Computed values

InF3(01-12), reaction InCl* + F* + HCl(g) → InCl2* + HF(g) at a top In atom (originally bonded to 6 F), 1.17 nm² cell by ωB97M-V//r2SCAN+rVV10 (remark: not checked against measurements; a state may be metastable) -> reaction energy of the ligand's uptake 0.00 eV
atomic F on the Si-terminated C54-TiSi<sub>2</sub>(111) surface precovered with 8.8 Si atoms/nm², slab cell with a surface area of 1.36 nm² by rev-vdW-DF2 (remark: this method missed its lab check on clean surfaces) -> adsorption energy (negative if bound) -5.05 eV, change in adsorption energy from the clean surface (positive if weaker) -0.03 eV
otherwise clean Si(001)-2×1, with its top layer of Ge, reaction Si2H5* → SiH(SiH3)* + H* (decomposition of an adsorbed fragment; the group's H moves to a surface Ge atom that is two bonds from its site, and its Si atom bonds to a surface Ge atom that is two bonds from its site) at the two atoms of one dimer (Ge-Si2H5 and Ge-H), 2.36 nm² cell by r2SCAN+rVV10 (remark: a state with two lone dangling bonds may have a lower, spin-polarized form) -> length of the new H-Ge bond in the product 1.54 Å, length of the new Si-Ge bond in the product 2.46 Å
am-InGaZnO<sub>4</sub>, O atom (bonded to 2 In, 1 Ga and 1 Zn; to 3 In and 1 Ga without the defect; 2.83 Å from the defect) at an O vacancy holding one H (charge -1; as H on metal; the missing O was bonded to 2 In and 1 Zn; nearest metals In at 1.9 Å, Zn at 2.2 Å, In at 2.2 Å, Ga at 3.3 Å and Ga at 3.6 Å) by HSE06 on r2SCAN geometries (remark: such values missed their lab check; a learned potential made the glass; it may ionize in a larger cell; metals trap two of the electrons, and in HSE06 such forms are almost never as stable as charge +1; includes a lasting rearrangement of the glass) -> quadrupole coupling C_Q of ¹⁷O 3.65 MHz
rutile TiO<sub>2</sub> in No. 136, Fe<sub>Ti</sub>, charge +1, spin 3/2, about C2v symmetry, nucleus: Fe with 6 O at 1.77 to 2.04 Å, part of the defect and with the most spin by HSE (remark: transition-metal guests' couplings missed their lab check; this charge is never the stable one; the ground state is unsure; the orbital term is left out, and may be large) -> principal ⁵⁷Fe hyperfine value (smallest in size) -13.5 MHz, principal ⁵⁷Fe hyperfine value (middle in size) -14.4 MHz, principal ⁵⁷Fe hyperfine value (largest in size) -15.8 MHz, core-polarization part of the isotropic ⁵⁷Fe hyperfine coupling -32.3 MHz
freestanding HfO<sub>2</sub> membrane with (001) faces and 6 cation layers, derived from the polar oIII polymorph (Pca2_1), polar c axis, 26 Å² surface cell with 4 H<sub>2</sub>O adsorbed per face and 1 H⁺ moved from the P+ face to the P− face by r2SCAN+rVV10 (remark: not checked against measurements) -> mean bond length of O bound to 2 cations (at the polarization's positive face) 2.01 Å, mean Bader charge of O bound to 2 cations (at the polarization's positive face) -1.29 e, mean bond length of OH bound to 2 cations (at the polarization's positive face) 2.17 Å, mean Bader charge of OH bound to 2 cations (at the polarization's positive face) -0.68 e, mean Bader charge of H2O bound to no cations (at the polarization's positive face) 0.00 e
4H-SiC, Mg<sub>Si</sub>, 4H polytype, charge -2, on the Si site with 4 C at 1.88 to 1.89 Å, atom: C with 3 Si at 1.81 Å and 1 Mg at 2.08 Å, 2.1 Å from the defect by r2SCAN ΔSCF (remark: such values missed their lab check) -> core-level C 1s binding-energy shift (relative to the same site in the perfect crystal) -2.02 eV, core-level C 1s binding-energy shift (relative to the mean over C's sites in the perfect crystal) -2.04 eV, initial-state part of the C 1s shift (relative to the same site in the perfect crystal) -2.03 eV, final-state (screening) part of the C 1s shift (relative to the same site in the perfect crystal) 0.01 eV
antiparallel bilayer of WSe2 in AbA AcA stacking, sites labeled bottom to top, uppercase for anions and lowercase for cations by r2SCAN+rVV10 (remark: not checked against measurements) -> energy relative to AbA BaB stacking 72.33 meV per unit cell, interlayer spacing between the facing atomic planes 3.853 Å
Al on Mo's site in a stack of monoclinic HfO2(010) between Mo(110) electrodes, interface 1, electrode-side interfacial plane, coordination 10 Mo + 1 O, 9.4×10^13 cm^-2 by GGA-PBEsol (remark: one site in one model; only its sign was checked against measurements) -> shift of the electron barrier (positive if the effective work function rises) 0.01 eV
BN in F-43m, Mg on B's site, charge -1, no free-carrier scattering by r2SCAN + T-matrix and Boltzmann transport (remark: this method missed its lab check on dopants that give free carriers; the defect's scattering is probably a little low) -> lattice thermal conductivity at 300 K (1e17 defects/cm³) 812 W/(m K), lattice thermal conductivity at 300 K (1e18 defects/cm³) 790 W/(m K), lattice thermal conductivity at 300 K (1e19 defects/cm³) 665 W/(m K), lattice thermal conductivity at 300 K (1e20 defects/cm³) 385 W/(m K), lattice thermal conductivity at 300 K (1e21 defects/cm³) 155 W/(m K)
reaction Ru(C6H6)(tmm)(g) + 17/6 chd(g) → Ru(s) + 23/6 C6H6(g) + 2 C2H4(g) + 11/6 H2(g), chd: 1,3-cyclohexadiene, tmm: trimethylenemethane by ωB97M(2) with measured sublimation enthalpies (remark: the same calculation in ωB97M-V missed its lab check) -> reaction enthalpy at 298 K -1.33 eV
gaseous NiBr2, name: nickel dibromide by r2SCAN-D4//ωB97X-D3(BJ) (remark: not checked against measurements; a ground state's spin is unsure; an electronic state is unsure) -> adiabatic ionization energy (the cation is rearranged) 10.58 eV
gas-phase reaction MoO(OiPr)4 → Mo(O)H(OiPr)3 + Me2CO by ωB97M(2)//PBE0-D3(BJ) (remark: not checked against measurements) -> reaction enthalpy at 298 K 134.3 kJ/mol
quartz (SiO<sub>2</sub>) in No. 154, Ag<sub>Si</sub>, ground-state configuration in each charge state by r²SCAN (remark: not checked against measurements) -> relaxation volume (charge -2, Fermi level at the valence band top) 20.2 Å³, relaxation volume (charge -2, Fermi level at the conduction band bottom) -9.6 Å³
gas-phase dissociative ionization e⁻ + Mg(EtCp) → Mg⁺ + EtCp + 2 e⁻ by ωB97M-V//ωB97X-D3(BJ) (remark: not checked against measurements) -> thermochemical threshold energy at 0 K 9.29 eV
cubic (zinc blende) GaN with 6.25 cation% substitutional Zn and compensating N vacancies (2.08% of N sites), relaxed lattice parameters and positions (zero stress), one Ga<sub>45</sub>Zn<sub>3</sub>N<sub>47</sub> SQS, no configurational averaging by LDA (remark: not checked against measurements) -> lattice constant a 4.470 Å
isolated neutral S–Re atom pair, lowest-lying state found, measured from the free-atom dissociation limit by scalar-relativistic MP2 (remark: not checked against measurements; lacks spin-orbit coupling, which matters here) -> interaction energy (1 Å apart) 123.9 eV, interaction energy (1.1 Å apart) 76.74 eV, interaction energy (1.2 Å apart) 48.06 eV, interaction energy (1.3 Å apart) 28.36 eV, interaction energy (1.4 Å apart) 15.66 eV, interaction energy (1.5 Å apart) 7.521 eV
TiN(100) (clean surface), reaction RuO4 → RuO3* + O* at a full inhibitor layer of CF3COOH (bound by CF3COOH → C2O2F3* + ½ H2; 5.6 per nm²), in-plane cell area 1.78 nm² by rev-vdW-DF2//r2SCAN+rVV10 (remark: not checked against measurements; other bonds change too; the inhibitors move aside, over an unknown barrier) -> reaction energy (from the separated reactants to the adsorbed products) 1.00 eV
BuSH adsorbed on Mo(110), with half a layer of O in threefold hollows (2×1), molecularly adsorbed at 0.89 per nm² by rev-vdW-DF2 (remark: not checked against measurements; at best metastable, as a reacted form is lower in r2SCAN+rVV10) -> adsorption energy (negative if bound) -1.30 eV
decomposition of surface-bound NH<sub>2</sub>N to surface-bound NHN and hydrogen adatom on Ir(211) by optB88-vdW//rev-vdW-DF2 (remark: the same calculation in rev-vdW-DF2 missed its lab check) -> activation barrier from the adsorbed reactant 0.82 eV
decomposition of adsorbed CH<sub>3</sub>C(O)NC to adsorbed CH<sub>3</sub>CO and adsorbed CN on the Rh(111) surface by harmonic transition-state theory on optB88-vdW//rev-vdW-DF2 (remark: the same calculation in rev-vdW-DF2 missed its lab check on barriers) -> log10 of the forward rate constant in s⁻¹ (200 °C) 1.8, log10 of the forward rate constant in s⁻¹ (300 °C) 3.6, log10 of the forward rate constant in s⁻¹ (400 °C) 4.9, log10 of the backward rate constant in s⁻¹ (300 °C, per site at unit coverages) 5.2
rock-salt MgO, P<sub>i</sub> by r2SCAN with HSE06 band edges (remark: a lower state may be missing; the host's gap may be too narrow) -> transition level above valence band (0/-1) 4.01 eV, transition level below conduction band (0/-1) 2.53 eV
bare α-Al<sub>2</sub>O<sub>3</sub>(0001) slab, ordered monolayer of the phosphonic acid C10H6F17O3P (R-PO(OH)2 → RPO3H* + H*, R = 1H,1H,2H,2H-perfluorodecyl, H* on a surface anion), grafting density 3.41 molecules/nm², 2 per simulation cell by rev-vdW-DF2 (remark: not checked against measurements; protons moved, so the layer isn't quite the equation's product; includes a rearrangement of the surface) -> reaction energy per molecule (from the uncoated surface and the gas, negative if favourable) -4.11 eV, reaction energy per area (from the uncoated surface and the gas, negative if favourable) -14.0 eV/nm²
an intermediate of the gas-phase ligand exchange HfCl4 + AlI3 → HfCl3I + AlClI2, singlet, with both the old and the new bonds by ωB97X-D3(BJ) -> Al-Cl distance (bond that the reaction forms) 2.22 Å, Al-Cl Mayer bond order (bond that the reaction forms) 0.77